Simulation summary

At the r2SCAN meta-GGA level, monoclinic antimonous sulfate in P2_1/c, no. 14 shows a mean Bader basin volume (Sb) of 17.9 Å³, a mean Bader basin volume (S) of 3.5 Å³ and a mean Bader basin volume (O) of 16.0 Å³.
At the r2SCAN meta-GGA level, ZnGa4Sn in C2/m shows a mean Bader basin volume (Zn) of 16.0 Å³, a mean Bader basin volume (Ga) of 19.4 Å³ and a mean Bader basin volume (Sn) of 26.1 Å³.
According to r2SCAN meta-GGA, trigonal rubidium strontium cadmium fluoride (Rb3SrCd2F9) in P-3m1, no. 164 has a mean Bader basin volume (Rb) of 27.1 Å³, a mean Bader basin volume (Sr) of 16.2 Å³, a mean Bader basin volume (Cd) of 13.8 Å³ and a mean Bader basin volume (F) of 16.8 Å³.
At the r2SCAN meta-GGA level, Mn4Zn5Ga2 in P2/m shows a mean Bader basin volume (Mn) of 13.2 Å³, a mean Bader basin volume (Zn) of 15.3 Å³ and a mean Bader basin volume (Ga) of 15.9 Å³.
According to r2SCAN meta-GGA, Ca2La5Y in I4/mmm has a mean Bader basin volume (Ca) of 24.5 Å³, a mean Bader basin volume (La) of 45.1 Å³ and a mean Bader basin volume (Y) of 31.2 Å³.
According to r2SCAN meta-GGA, trigonal Mn-Co-Zn compound Mn2Co4Zn3 in P-3m1, no. 164 has a mean Bader basin volume (Mn) of 11.2 Å³, a mean Bader basin volume (Co) of 12.5 Å³ and a mean Bader basin volume (Zn) of 11.9 Å³.
At the r2SCAN meta-GGA level, cubic Sc-Pd-Zn compound Sc2PdZn in Fm-3m, no. 225 shows a mean Bader basin volume (Sc) of 11.5 Å³, a mean Bader basin volume (Pd) of 27.7 Å³ and a mean Bader basin volume (Zn) of 22.0 Å³.
According to r2SCAN meta-GGA, Cs3Rh2O6 in R-3 has a mean Bader basin volume (Cs) of 34.3 Å³, a mean Bader basin volume (Rh) of 11.1 Å³ and a mean Bader basin volume (O) of 14.9 Å³.
According to r2SCAN+U+rVV10, orthorhombic cesium vanadium iodide (Cs2VI5) in Fmm2, no. 42 has a mean Bader basin volume (Cs) of 40.6 Å³, a mean Bader basin volume (V) of 13.0 Å³ and a mean Bader basin volume (I) of 51.1 Å³.
According to r2SCAN meta-GGA, tetragonal Y-Mg-Au-Al compound Y2MgAu4Al3 in P-4m2, no. 115 has a mean Bader basin volume (Y) of 16.9 Å³, a mean Bader basin volume (Mg) of 5.9 Å³, a mean Bader basin volume (Au) of 33.2 Å³ and a mean Bader basin volume (Al) of 9.1 Å³.
According to r2SCAN meta-GGA, cubic La-Ru-Bi compound La12Ru6Bi in Im-3, no. 204 has a mean Bader basin volume (La) of 27.9 Å³, a mean Bader basin volume (Ru) of 26.8 Å³ and a mean Bader basin volume (Bi) of 51.9 Å³.
At the r2SCAN meta-GGA level, cubic indium tin oxide (In2Sn2O7) in Fd-3m, no. 227 shows a mean Bader basin volume (In) of 12.4 Å³, a mean Bader basin volume (Sn) of 9.9 Å³ and a mean Bader basin volume (O) of 12.8 Å³.
At the r2SCAN+U level, orthorhombic lanthanum copper oxide shows a mean Bader basin volume (La) of 18.1 Å³, a mean Bader basin volume (Cu) of 8.4 Å³ and a mean Bader basin volume (O) of 12.8 Å³.
At the r2SCAN meta-GGA level, Fe5SiB2 in I4/mcm shows a mean Bader basin volume (Fe) of 10.0 Å³, a mean Bader basin volume (Si) of 12.6 Å³ and a mean Bader basin volume (B) of 8.1 Å³.
At the r2SCAN meta-GGA level, orthorhombic Ce-Ru-Sn compound Ce3RuSn6 in Cmcm, no. 63 shows a mean Bader basin volume (Ce) of 23.1 Å³, a mean Bader basin volume (Ru) of 22.3 Å³ and a mean Bader basin volume (Sn) of 29.3 Å³.
According to r2SCAN meta-GGA, monoclinic calcium silver nitride (Ca6Ag2N) in P2_1/c, no. 14 has a mean Bader basin volume (Ca) of 18.4 Å³, a mean Bader basin volume (Ag) of 61.3 Å³ and a mean Bader basin volume (N) of 21.3 Å³.
At the r2SCAN meta-GGA level, RhPd14Zn in Amm2 shows a mean Bader basin volume (Rh) of 15.2 Å³, a mean Bader basin volume (Pd) of 15.1 Å³ and a mean Bader basin volume (Zn) of 11.0 Å³.
At the r2SCAN meta-GGA level, V6NiAu in Pm-3 shows a mean Bader basin volume (V) of 11.7 Å³, a mean Bader basin volume (Ni) of 16.6 Å³ and a mean Bader basin volume (Au) of 22.0 Å³.
At the r2SCAN+U level, cubic radium chromium neptunium oxide (Ra2CrNpO6) in Fm-3m, no. 225 shows a mean Bader basin volume (Ra) of 24.3 Å³, a mean Bader basin volume (Cr) of 8.1 Å³, a mean Bader basin volume (Np) of 14.4 Å³ and a mean Bader basin volume (O) of 12.9 Å³.
According to r2SCAN meta-GGA, tetragonal scandium nickel boride (Sc4NiB14) in P4/mnc, no. 128 has a mean Bader basin volume (Sc) of 9.9 Å³, a mean Bader basin volume (Ni) of 10.3 Å³ and a mean Bader basin volume (B) of 9.1 Å³.
At the r2SCAN meta-GGA level, tetragonal erbium nickel boride (ErNiB4) in I4/mmm, no. 139 shows a mean Bader basin volume (Er) of 13.5 Å³, a mean Bader basin volume (Ni) of 11.2 Å³ and a mean Bader basin volume (B) of 8.6 Å³.
At the r2SCAN+U level, triclinic Fe4OF6 in P-1, no. 2 shows a mean Bader basin volume (Fe) of 10.1 Å³, a mean Bader basin volume (O) of 14.0 Å³ and a mean Bader basin volume (F) of 12.1 Å³.
According to r2SCAN meta-GGA, cubic manganese nickel silicide (Mn3Ni2Si) in Fd-3m, no. 227 has a mean Bader basin volume (Mn) of 12.9 Å³, a mean Bader basin volume (Ni) of 12.7 Å³ and a mean Bader basin volume (Si) of 11.9 Å³.
At the r2SCAN meta-GGA level, tetragonal Co-Zn-Al compound Co2ZnAl3 in P4/mmm, no. 123 shows a mean Bader basin volume (Co) of 19.1 Å³, a mean Bader basin volume (Zn) of 17.3 Å³ and a mean Bader basin volume (Al) of 6.5 Å³.
According to r2SCAN+rVV10, tetragonal Ca-In-Bi compound CaIn2Bi2 in I4/mmm, no. 139 has a mean Bader basin volume (Ca) of 16.1 Å³, a mean Bader basin volume (In) of 27.2 Å³ and a mean Bader basin volume (Bi) of 41.9 Å³.
At the r2SCAN meta-GGA level, monoclinic lithium cerium scandium selenide (Li2CeSc2Se6) in C2/m, no. 12 shows a mean Bader basin volume (Li) of 4.0 Å³, a mean Bader basin volume (Ce) of 19.0 Å³, a mean Bader basin volume (Sc) of 10.8 Å³ and a mean Bader basin volume (Se) of 35.4 Å³.
At the r2SCAN meta-GGA level, InGa4Sn2 in C2/c shows a mean Bader basin volume (In) of 25.5 Å³, a mean Bader basin volume (Ga) of 21.3 Å³ and a mean Bader basin volume (Sn) of 27.6 Å³.
At the r2SCAN meta-GGA level, monoclinic Ti2Ta4Ge3C3 in C2/c, no. 15 shows a mean Bader basin volume (Ti) of 9.1 Å³, a mean Bader basin volume (Ta) of 13.1 Å³, a mean Bader basin volume (Ge) of 19.9 Å³ and a mean Bader basin volume (C) of 11.8 Å³.
At the r2SCAN+rVV10 level, Sm2(Se2O5)2(SeO3) in P21/c shows a mean Bader basin volume (Sm) of 14.9 Å³, a mean Bader basin volume (Se) of 15.2 Å³ and a mean Bader basin volume (O) of 14.5 Å³.
According to r2SCAN meta-GGA, monoclinic calcium nickel germanide (CaNiGe) in P2_1/c, no. 14 has a mean Bader basin volume (Ca) of 14.2 Å³, a mean Bader basin volume (Ni) of 18.6 Å³ and a mean Bader basin volume (Ge) of 24.9 Å³.
At the r2SCAN+rVV10 level, monoclinic potassium silver bromide (KAgBr4) in C2/c, no. 15 shows a mean Bader basin volume (K) of 22.1 Å³, a mean Bader basin volume (Ag) of 19.1 Å³ and a mean Bader basin volume (Br) of 35.8 Å³.
According to r2SCAN meta-GGA, orthorhombic Ba-Pd-Ga compound BaPd2Ga3 in Cmcm, no. 63 has a mean Bader basin volume (Ba) of 26.4 Å³, a mean Bader basin volume (Pd) of 20.4 Å³ and a mean Bader basin volume (Ga) of 17.8 Å³.